Computed values

HLE17 predicts that Ba4SiGe (R-3m, #166) has a reciprocal of the direction-averaged inverse hole effective mass of 0.698 m₀.

r²SCAN gives SrSiTeO6 (P-6c2, #188) a reciprocal of the direction-averaged inverse hole effective mass of 2.436 m₀.